Computed values

The (100) surface of Fe2InSb in P21 (10.0 Å film) was studied in PBEsol, where its average nearest-neighbor distance ⟨dNN⟩ equals 2.523 Å, its geometric slab thickness excluding atomic radii equals 9.693 Å and its shortest interatomic distance equals 2.369 Å.

The (1 1 0) surface of HfTiGe2Si2 in F222 (film thickness 4.3 Å) was studied in PBEsol, where its average nearest-neighbor distance ⟨dNN⟩ equals 2.456 Å, its geometric slab thickness excluding atomic radii equals 2.898 Å and its shortest interatomic distance equals 2.415 Å.